| compound | symmetry | theory | remark | energy of mixing from FePtNi and FePtPd in the Cm structure [meV/atom] |
|---|---|---|---|---|
| PdNi3Pt4Fe4 | P1 | GGA-PBEsol | doubtful: it includes the strain energy of another functional's geometry | 5.253 |